Simulation summary

An In atom (with a share of the trapped electrons; neighbours O at 2.13, 2.15 and 2.17 Å; nearest metal Zn at 2.71 Å; 2.02 Å from the defect) at an O vacancy holding one H (charge -1; as H on metal; the missing O was bonded to 2 In, 1 Ga and 1 Zn; nearest metals Zn at 1.8 Å, Ga at 1.9 Å, In at 2.0 Å, In at 2.6 Å and In at 3.8 Å) in low-density amorphous InGaZnO4 (5.24 g/cm³) was studied in r²SCAN (remark: such values missed their lab check, which had only other elements; a learned potential made the glass; it may ionize in a larger cell; metals trap two of the electrons, and in HSE06 such forms are almost never as stable as charge +1), where its quadrupole coupling C_Q of ¹¹⁵In equals -174 MHz and its field-gradient asymmetry η equals 0.83.